Simulation summary

* Sr4Ag [I4/m]: PET-OMat-S (machine-learned potential) volume per atom 45.1 Å^3/atom
* Li₂MgCoF₆ [R3, #146]: PBEsol+SOC maximum local spin moment 2.678 μB, maximum magnitude of the site-projected orbital moment 0.158 μB